crystal & system & theory & remark & result \\
\hline
the reaction C2H6* → C2H5* + H* on Rh(111) & - & harmonic transition-state theory on r2SCAN+rVV10//rev-vdW-DF2 & the same calculation in rev-vdW-DF2 missed its lab check on barriers; the slab's lower magnetic state isn't used & log10 of the forward rate constant in s⁻¹ at 200 °C 7.5; log10 of the forward rate constant in s⁻¹ at 300 °C 8.3; log10 of the forward rate constant in s⁻¹ at 400 °C 8.8; log10 of the reverse rate constant in s⁻¹ at 300 °C, per site at unit coverages 7.7; log10 of the reaction probability per incident gas molecule at 300 °C -2.4 \\
the reaction RuF5* + Al* → RuF4* + AlF* on Ru(0001) & - & harmonic transition-state theory on optB88-vdW//rev-vdW-DF2 & the same calculation in rev-vdW-DF2 missed its lab check on barriers; further bonds break past the saddle & log10 of the forward rate constant in site⁻¹ s⁻¹ at 200 °C and unit coverages 11.8; log10 of the forward rate constant in site⁻¹ s⁻¹ at 300 °C and unit coverages 12.0; log10 of the forward rate constant in site⁻¹ s⁻¹ at 400 °C and unit coverages 12.1; log10 of the reverse rate constant in s⁻¹ at 300 °C, per site at unit coverages -7.5 \\
C$_{2}$H$_{2}$* dissociation to CHC* + H* on O/Mo(110) with 10.7 O atoms/nm² & simulation cell of 1.12 nm² in the surface plane & harmonic transition-state theory on RPBE//rev-vdW-DF2 & the layer has a lower arrangement that the search missed; the layer rearranges into a higher form than its reference, and a lower one may exist & log10 of the forward rate constant in s⁻¹ at 200 °C -2.4; log10 of the forward rate constant in s⁻¹ at 300 °C 0.4; log10 of the forward rate constant in s⁻¹ at 400 °C 2.3 \\
reaction Al(CH3CH(CH2)CH3)(Cp)* → Al(Cp)* + CH3CH(CH2)CH3* on Al-terminated RuAl(100) & - & harmonic transition-state theory on RPBE//rev-vdW-DF2 & the saddle has no imaginary mode on a rigid slab & log10 of the forward rate constant in s⁻¹ at 200 °C 8.0; log10 of the forward rate constant in s⁻¹ at 300 °C 9.0; log10 of the forward rate constant in s⁻¹ at 400 °C 9.7; log10 of the reverse rate constant in s⁻¹ at 300 °C, per site at unit coverages 5.4 \\
the reaction CH3NH* → CH3N* + H* on Si-terminated C54-TiSi2(111) & - & harmonic transition-state theory on optB88-vdW//rev-vdW-DF2 & the same calculation in rev-vdW-DF2 missed its lab check on barriers & log10 of the forward rate constant in s⁻¹ at 200 °C 4.0; log10 of the forward rate constant in s⁻¹ at 300 °C 5.7; log10 of the forward rate constant in s⁻¹ at 400 °C 6.8; log10 of the reverse rate constant in s⁻¹ at 300 °C, per site at unit coverages 4.0 \\
reaction Ti(cyclo[CCHCHCHCHCH])* → Ti* + cyclo[CCHCHCHCHCH]* on Al-terminated γ-TiAl(110) & - & harmonic transition-state theory on RPBE//rev-vdW-DF2 & may include the slab's own magnetism; no saddle was found on the path & log10 of the forward rate constant in s⁻¹ at 200 °C -1.4; log10 of the forward rate constant in s⁻¹ at 300 °C 1.4; log10 of the forward rate constant in s⁻¹ at 400 °C 3.4 \\
reaction CF3C(O)2CHC(CF3)O* → hfac* + O* on Ir(211) & hfac: hexafluoroacetylacetonate & harmonic transition-state theory on rev-vdW-DF2 & this method missed its lab check on barriers & log10 of the forward rate constant in s⁻¹ at 200 °C 3.6; log10 of the forward rate constant in s⁻¹ at 300 °C 5.3; log10 of the forward rate constant in s⁻¹ at 400 °C 6.5; log10 of the reverse rate constant in s⁻¹ at 300 °C, per site at unit coverages -4.7 \\
the reaction CH3N(CH3)CHO* + O* → CH3N(CH3)CO* + OH* on Cu(111) & - & harmonic transition-state theory on rev-vdW-DF2 & this method missed its lab check on barriers & log10 of the forward rate constant in site⁻¹ s⁻¹ at 200 °C and unit coverages 6.3; log10 of the forward rate constant in site⁻¹ s⁻¹ at 300 °C and unit coverages 7.5; log10 of the forward rate constant in site⁻¹ s⁻¹ at 400 °C and unit coverages 8.3; log10 of the reverse rate constant in s⁻¹ at 300 °C, per site at unit coverages 5.6 \\
surface reaction CH$_{2}$CCH$_{2}$_ads → CH$_{2}$C_ads + CH$_{2}$_ads on tetragonal WSi$_{2}$(112), Si termination & - & harmonic transition-state theory on RPBE//rev-vdW-DF2 & the surface itself rearranges & log10 of the forward rate constant in s⁻¹ at 200 °C 3.6; log10 of the forward rate constant in s⁻¹ at 300 °C 5.2; log10 of the forward rate constant in s⁻¹ at 400 °C 6.3; log10 of the reverse rate constant in s⁻¹ at 300 °C, per site at unit coverages 6.6; log10 of the reaction probability per incident gas molecule at 300 °C -2.1 \\
the reaction AlH(Cp)* → Al(Cp)* + H* on Al/Sc-terminated Al3Sc(111) & - & harmonic transition-state theory on optB88-vdW//rev-vdW-DF2 & the same calculation in rev-vdW-DF2 missed its lab check on barriers & log10 of the forward rate constant in s⁻¹ at 200 °C 11.2; log10 of the forward rate constant in s⁻¹ at 300 °C 11.6; log10 of the forward rate constant in s⁻¹ at 400 °C 11.9; log10 of the reverse rate constant in s⁻¹ at 300 °C, per site at unit coverages 10.5 \\
cyclo[C(CH$_{2}$CH$_{3}$)(SiH$_{2}$)CHCHCHCH]* + * → cyclo[C(CH$_{2}$CH$_{3}$)(SiH)CHCHCHCH]* + H* on NiSi(111) (Ni/Si-terminated) & - & harmonic transition-state theory on r2SCAN+rVV10//rev-vdW-DF2 & the same calculation in rev-vdW-DF2 missed its lab check on barriers; the surface itself rearranges; a lower path, on which other bonds change too, may exist; the barrier may be too low, as DFT didn't follow the whole path & log10 of the forward rate constant in s⁻¹ at 200 °C 12.9; log10 of the forward rate constant in s⁻¹ at 300 °C 12.9; log10 of the forward rate constant in s⁻¹ at 400 °C 12.9; log10 of the reverse rate constant in s⁻¹ at 300 °C, per site at unit coverages 5.3 \\
the reaction SiHCl* → SiH* + Cl* on Si-terminated hexagonal MoSi2(10-11) & - & harmonic transition-state theory on optB88-vdW//rev-vdW-DF2 & the same calculation in rev-vdW-DF2 missed its lab check on barriers; the saddle has no imaginary mode on a rigid slab; the surface itself rearranges & log10 of the forward rate constant in s⁻¹ at 200 °C 10.7; log10 of the forward rate constant in s⁻¹ at 300 °C 11.0; log10 of the forward rate constant in s⁻¹ at 400 °C 11.2; log10 of the reverse rate constant in s⁻¹ at 300 °C, per site at unit coverages 7.7 \\
the reaction TiHCpCl2* + H* → TiCpCl2* + H2* on Al-terminated Al3Ti(110) & - & harmonic transition-state theory on RPBE//rev-vdW-DF2 & no saddle, and the path may rise further & log10 of the forward rate constant in site⁻¹ s⁻¹ at 200 °C and unit coverages 5.1; log10 of the forward rate constant in site⁻¹ s⁻¹ at 300 °C and unit coverages 6.4; log10 of the forward rate constant in site⁻¹ s⁻¹ at 400 °C and unit coverages 7.3; log10 of the reverse rate constant in s⁻¹ at 300 °C, per site at unit coverages 3.3 \\
reaction Ti(CH3CH(CH3)O)4(NH2)* → Ti(CH3CH(CH3)O)3(NH2)* + CH3CH(CH3)O* on N/Ti-terminated TiN(100) & - & harmonic transition-state theory on r2SCAN+rVV10//rev-vdW-DF2 & the same calculation in rev-vdW-DF2 missed its lab check on barriers & log10 of the forward rate constant in s⁻¹ at 200 °C -1.5; log10 of the forward rate constant in s⁻¹ at 300 °C 1.1; log10 of the forward rate constant in s⁻¹ at 400 °C 3.0; log10 of the reverse rate constant in s⁻¹ at 300 °C, per site at unit coverages 0.8 \\
the reaction Ni(CO)3* → Ni(CO)2* + CO* on Al/Ni-terminated NiAl(110) precovered with 5.3 Al(CH3) per nm² & 0.94 nm² cell & harmonic transition-state theory on r2SCAN+rVV10//rev-vdW-DF2 & the same calculation in rev-vdW-DF2 missed its lab check on clean surfaces' barriers; the barrier may be too low, as DFT didn't follow the whole path & log10 of the forward rate constant in s⁻¹ at 200 °C 9.6; log10 of the forward rate constant in s⁻¹ at 300 °C 10.2; log10 of the forward rate constant in s⁻¹ at 400 °C 10.7; log10 of the reverse rate constant in s⁻¹ at 300 °C, per site at unit coverages 3.1 \\